- rearranged form of bare C54-TiSi2(001), after adsorbing 11.5 F per nm², removal of one surface atom as Ti(g), 1.57 nm² cell: RPBE//r²SCAN+rVV10 (remark: not checked against measurements; a rebuilt layer, which a real surface needn't reach; an upper bound) lowest-energy removal cost among the sites examined, any ligands taken off the surface 6.61 eV
- diamond(100)-(2×1), with one H on each dimer atom, after replacing 7.9 H per nm² by Br, removal of one surface atom as CBr(g), lateral cell area of 1.01 nm²: rev-vdW-DF2//r²SCAN+rVV10 (remark: not checked against measurements; an upper bound) lowest-energy removal cost among the sites examined, any ligands taken off the surface 8.95 eV
- H-capped 4H-SiC(0001) with 6.1 H per nm² swapped for Cl (one H on every top Si before exchange), removal of one surface atom as SiCl4(g), lateral cell area of 0.98 nm²: rev-vdW-DF2//r²SCAN+rVV10 (remark: not checked against measurements; an upper bound; on the hexagonally stacked one of this polytype's two terraces) lowest-energy removal cost among the sites examined, any ligands taken off the surface 9.00 eV
- initially unpassivated niobium (110) surface with fluorine adsorbed to an areal density of 9.8 atoms/nm², removal of one surface atom as NbF5(g), lateral cell area of 0.92 nm²: r²SCAN+rVV10 (remark: not checked against measurements; an upper bound) lowest-energy removal cost among the sites examined, any ligands taken off the surface 8.34 eV
- initially unpassivated palladium (100) surface with chlorine adsorbed to an areal density of 3.3 atoms/nm², removal of one surface atom as PdCl2(g), lateral cell area of 1.21 nm²: rev-vdW-DF2//r²SCAN+rVV10 (remark: not checked against measurements; an upper bound; its electronic state is in doubt; r2SCAN+rVV10's magnetism here may be an artefact) lowest-energy removal cost among the sites examined, any ligands taken off the surface 5.68 eV
- surface obtained from hydroxylated MgO(111) (13.1 bridging OH per nm²) by 13.1 OH-to-F substitutions per nm², removal of one surface atom as MgF2(g), lateral cell area of 0.92 nm²: RPBE//r²SCAN+rVV10 (remark: not checked against measurements; an upper bound) lowest-energy removal cost among the sites examined, any ligands taken off the surface 5.07 eV
- fluorinated monoclinic ZrO2 (001) slab, 7.5 bridging F per nm², 0.9 O per nm² replaced by 2 F each, removal of one surface atom as ZrF4(g), lateral cell area of 1.07 nm²: r²SCAN+rVV10 (remark: not checked against measurements; a rebuilt layer, which a real surface needn't reach; an upper bound) lowest-energy removal cost among the sites examined, any ligands taken off the surface 5.08 eV
- Ge(110):H with one H on every top-layer Ge atom, plus 4.4 adsorbed H per nm², removal of one surface atom as GeH4(g), lateral cell area of 1.36 nm²: r²SCAN+rVV10 (remark: not checked against measurements; a rebuilt layer, which a real surface needn't reach; an upper bound) lowest-energy removal cost among the sites examined, any ligands taken off the surface 0.82 eV
- initially bare ZrN(100), after adsorbing 7.2 S per nm², removal of one surface atom as Zr(g), 0.84 nm² cell: RPBE//r²SCAN+rVV10 (remark: not checked against measurements; a rebuilt layer, which a real surface needn't reach; an upper bound; the slab may be too thin) lowest-energy removal cost among the sites examined, any ligands taken off the surface 9.51 eV
- initially unpassivated tungsten (100) surface with fluorine adsorbed to an areal density of 30.0 atoms/nm², removal of one surface atom as WF6(g), lateral cell area of 0.80 nm²: r²SCAN+rVV10 (remark: not checked against measurements; a rebuilt layer, which a real surface needn't reach; an upper bound; r2SCAN+rVV10's magnetism here may be an artefact) lowest-energy removal cost among the sites examined, any ligands taken off the surface 0.81 eV
- Y2O3(111) (bixbyite phase, fluorinated, 3.1 μ-F/nm²) + 4.1 adsorbed HF/nm², removal of one surface atom as YF3(g), lateral cell area of 1.94 nm²: r²SCAN+rVV10 (remark: not checked against measurements; a rebuilt layer, which a real surface needn't reach; an upper bound) lowest-energy removal cost among the sites examined, any ligands taken off the surface 7.25 eV
- I/TiN(100) with 1.4 I atoms nm⁻² adsorbed on the originally clean surface, removal of one surface atom as TiI(g), lateral cell area of 0.71 nm²: r²SCAN+rVV10 (remark: not checked against measurements; an upper bound) lowest-energy removal cost among the sites examined, any ligands taken off the surface 8.00 eV